Calculated properties

| Compound | Space group | System | Functional | Voigt–Reuss–Hill shear modulus [GPa] | Aggregate Young's modulus Y (VRH) [GPa] | ν (Hill average) | Longitudinal wave velocity of the polycrystalline aggregate [km/s] | Transverse sound velocity vt of the polycrystalline aggregate [km/s] | θD^el [K] |
|---|---|---|---|---|---|---|---|---|---|
| CaCe₃S₂Se₂ | Pmm2, #25 | 2:2 superlattice | PET-OMat-S (machine-learned potential) | 36.92 | 91.58 | 0.240 | 4.353 | 2.545 | 287.9 |
| LaOs₄Y | Pmma, #51 | 2:2 superlattice | PET-MAD-S 1.6 (machine-learned potential) | 43.07 | 118.3 | 0.374 | 3.813 | 1.712 | 216.9 |